{"compound": "a-HfO2 slab with 6.7 surface OH per nm²", "system": "reaction O-H* + acetone → O-(acetone·H)*, 1.19 nm² cell, gas at 10 Pa", "method": "transition-state theory on HSE06-D3(BJ)//r2SCAN+rVV10", "remark": "r2SCAN+rVV10 missed its lab check on sticking probabilities; a lower path may exist; includes a surface proton's move; one patch of a glass that a learned potential made; the product can fall back, so it assumes a further step that takes 1 s; with estimated vibrations", "lg(r_net / s⁻¹) per site, competing pathways excluded, T = 150 °C": -9.4, "lg(r_net / s⁻¹) per site, competing pathways excluded, T = 250 °C": -10.6, "lg(r_net / s⁻¹) per site, competing pathways excluded, T = 350 °C": -11.3, "lg(r_net / s⁻¹) per site, competing pathways excluded, T = 450 °C": -11.9}